DFT results

We ran HSE06 on a regular Zn–O bond near the a-SiO2/a-InGaZnO4 interface (model 2) (0.1 Å into the amorphous SiO2 from interface 1, total charge 0, reaction: Zn-O + H2 → Zn-H + H-O) (remark: one path at one site in one model; may include a change elsewhere in the stack; not checked against measurements) and found that its energy of the initial state relative to the neutral site alone and H2 in the gas is 0.23 eV, its energy of the transition state relative to the neutral site alone and H2 in the gas is 1.71 eV and its energy of the final state relative to the neutral site alone and H2 in the gas is 0.34 eV.

When vacant O site near the boundary between non-crystalline Al2O3 and non-crystalline InGaZn4O7 (0.2 Å into the amorphous Al2O3 from interface 1, total charge 0, reaction: the O vacancy + H2 → 2 H on its cations) is calculated with r²SCAN (remark: one path at one site in one model; not checked against measurements), the energy of the initial state relative to the neutral site alone and H2 in the gas is 0.83 eV, the energy of the transition state relative to the neutral site alone and H2 in the gas is 1.42 eV and the energy of the final state relative to the neutral site alone and H2 in the gas is 0.00 eV.

When vacant O site near the boundary between non-crystalline Al2O3 and non-crystalline InGa3Zn2O8 (5.1 Å into the amorphous Al2O3 from interface 2, total charge 0, reaction: the O vacancy + H2 → 2 H on its cations) is calculated with r2SCAN+rVV10 (remark: one path at one site in one model; the reactants have a lower arrangement; not checked against measurements), the energy of the initial state relative to the neutral site alone and H2 in the gas is 0.45 eV.